Calculations on Sn$_{2}$Hg$_{3}$K$_{2}$S$_{8}$ (C2) with PBE0@PBE yield a calculated lowest direct band-gap energy E$_{dir}$ of 3.564 eV. With r2SCAN meta-GGA, we obtain for aluminum nitride (F$\bar{4}$3m) (-1.6% biaxial strain in the (001) plane) an E$_{strain}$ of 5.231 meV/atom and a ⟨σ$_{∥}$⟩ (tension positive) of -5.145 GPa. Calculations on rutile hafnia with PET-OMat-S (machine-learned potential) yield a frequency of the lowest Γ-point optical mode (negative values denote imaginary frequencies) of 93.76 1/cm. Calculations on Al$_{2}$GaB$_{3}$N$_{6}$ (Cm) (+3% uniaxial strain along [100]) with DFT (PBEsol) yield an average volume per atom of 8 Å^3/atom. With DFT (PBEsol), we obtain for Cu2InGaO4 (C2/m) (at 5 GPa) (remark: doubtful) a harmonic average of the effective mass of holes over crystal directions of 2.676 mₑ. Calculations on a sheet of lead(II) bromide (+4.8% biaxial strain in its plane) with MS2 yield an E$_{strain}$ of 14.79 meV/atom and a mean in-plane 2D stress (positive = tensile) of 0.853 N/m. With optB86b-vdW, we obtain for ordered Si$_{0.5}$Sn$_{0.5}$ (Pmma) (-2.4% biaxial strain in the (001) plane) an E$_{strain}$ of 10.15 meV/atom and a ⟨σ$_{∥}$⟩ (tension positive) of -2.566 GPa. Calculations on ScBiSe$_{2}$Te (R3m) with PBE+D3(BJ) (remark: without LO-TO splitting) yield a highest Γ-point phonon frequency of 247 1/cm.